Task: estimate the r²SCAN result for ordered Mg0.5Cd0.5O (R-3m, #166).
Answer: in-plane strain for the best match to a 4H-SiC(0001) substrate without symmetry breaking 1.9 %, smallest commensurate supercell area on 4H-SiC(0001) with strain ≤ 2% 8 Å², strain ε of the best simple, symmetry-retaining epitaxial fit to 4H-SiC(0001) 1.9 % and misfit strain for the best simple match to 4H-SiC(0001) 1.9 %

Q: What does GGA-PBEsol give for CrGe2 (I4/mmm, #139)?
A: The density ρ is 8.11 g/cm3, the energy relative to competing phases is 42 meV/atom and the total DOS at the Fermi energy is 0.16 per eV per atom.

Q: What does r²SCAN+rVV10 give for Fm-3m HgF2(111) on P63mc ZnO(0001)B, fit 2?
A: The interface separation energy is 1.34 J m-2 and the shortest interfacial contact distance is 2.09 Å.

Task: estimate the r²SCAN+rVV10 result for bcc Li(110) on top of orthorhombic Si2N2O(110).
Answer: shortest interfacial contact distance 1.92 Å and interfacial dipole shift -0.326 eV

Q: What does r²SCAN+rVV10 with HSE06 band edges give for tetragonal LuPO4(100) on a hexagonal InN(10-10) substrate?
A: The VBM of LuPO4 relative to InN is -2.82 eV and the CBM of LuPO4 relative to InN is 4.78 eV.

Task: estimate the r²SCAN+rVV10 result for cubic Ti2C(100) on top of fcc Au(100).
Answer: interface separation energy 2.71 J m-2, shortest interfacial contact distance 2.34 Å and Φ(Ti2C) − Φ(Au) -1.33 eV

Q: What does r²SCAN+rVV10 give for tetragonal ZrO2(100) on top of orthorhombic PtO2(010)?
A: The interface separation energy is 1.12 J m-2, the shortest interfacial contact distance is 1.45 Å and the interfacial dipole shift is -3.06 eV.

Task: estimate the r²SCAN+rVV10 result for Cmcm TiSi2(001) on R3m InGaZnO4(11-20).
Answer: shortest interfacial contact distance 1.71 Å and interfacial dipole shift 0.561 eV

Q: What does r²SCAN+rVV10 give for cubic RuAl(111) on top of rhombohedral Bi2Te2Se(0001)?
A: The shortest interfacial contact distance is 2.64 Å and the interfacial dipole shift is 0.360 eV.

Q: What does r²SCAN+rVV10 give for tetragonal WSi2(101) on top of rhombohedral PdCoO2(0001), lattice match 2?
A: The interface separation energy is 5.09 J m-2, the shortest interfacial contact distance is 2.15 Å and the Φ(WSi2) − Φ(PdCoO2) is 0.675 eV.

Task: estimate the r²SCAN+rVV10 result for P4/nmm LaSF(101) on Pnma CsPbBr3(010), fit 2.
Answer: interface separation energy 0.802 J m-2, shortest interfacial contact distance 2.65 Å and interfacial dipole shift -0.383 eV

Q: What does r²SCAN+rVV10 with HSE06 band edges give for cubic GeTe(100) on a cubic BaO(100) substrate?
A: The VBM of GeTe relative to BaO is 1.96 eV and the CBM of GeTe relative to BaO is -0.984 eV.

Task: estimate the r²SCAN+rVV10 result for Lu(SeO3)F (P-1, #2).
Answer: atomic volume 15 Å³/atom

Task: estimate the r²SCAN+rVV10 with HSE06 band edges result for P21/c BaO2H2(001) on Pnma SrCaGe(001).
Answer: VBM of BaO2H2 relative to SrCaGe -4.75 eV and CBM of BaO2H2 relative to SrCaGe 0.868 eV

Task: estimate the r²SCAN result for SiO2/HfO2 (amorphous, oxide dipole layer with Y/Ce = 75/25) (remark: a learned potential made the glass).
Answer: Vth change -0.280 V, Δt (thickness added to the stack) 2.65 Å and formation energy E_f per cation (crystalline oxide reference) 0.133 eV

Task: estimate the r²SCAN+rVV10 result for trigonal Ge2Sb2Te5(0001) on top of monoclinic YNbO4(010).
Answer: interface separation energy 0.324 J m-2, shortest interfacial contact distance 3.20 Å and interfacial dipole shift -0.210 eV